At the PET-OMat-S (machine-learned potential) level, the (11-20) surface plane of TiNiSi4 (R-3m, No. 166) (3.6-Å-thick slab) shows a surface energy σ of 1.42 J/m2.